Formula & Space group & System & Functional & Theoretical band gap [eV] \\
\hline
(001)-oriented thallium(I) metaphosphate surface & No. 14 & t$_{film}$ = 12.1 Å & HSE06 & 5.2 \\